DFT results

Q: What does LDA give for wz-GaN with a cation-site Lu concentration of 33.3% ((0001) film, +1% biaxial strain, one Ga32Lu16N48 SQS, single-domain) (remark: not checked against measurements)?
A: The piezoelectric stress constant e33 is 2.12 C/m2, the piezoelectric stress constant e31 is -0.57 C/m2, the piezoelectric stress constant e15 is -0.24 C/m2 and the effective e31 of a clamped film is -1.81 C/m2.

Q: What does LDA give for Nb,N-codoped polar orthorhombic ZrO2 (Pca2₁) with Nb on 3.12% of cation sites and N on 1.56% of anion sites (cell and ions relaxed to zero stress, single Zr31NbO63N SQS cell, single-domain state, 1 along the long axis, 3 along P measured from the fluorite phase) (remark: not checked against measurements)?
A: The piezoelectric stress constant e33 is -1.73 C/m2, the piezoelectric stress constant e31 is -1.32 C/m2, the piezoelectric stress constant e32 is -1.78 C/m2, the piezoelectric stress constant e15 is -0.22 C/m2 and the piezoelectric stress constant e24 is 0.81 C/m2.